Simulation summary

Task: estimate the DFT-r2SCAN result for Cd4MnFe4Al6S20 (space group I-42m) (elements: Cd and Mn).
Answer: energy cost of the most favourable interchange of one cadmium atom and one manganese atom 0.06 eV